Computed values

DFT-r2SCAN gives Ta at the Σ13 (431)[-111] symmetric tilt grain boundary in fcc Cu (substituting for Cu 1.6 Å from the boundary plane, one solute atom per 0.98 nm²) (remark: this method missed its lab check) an E_seg relative to a substitutional site in bulk Cu (negative if bound) of -0.59 eV.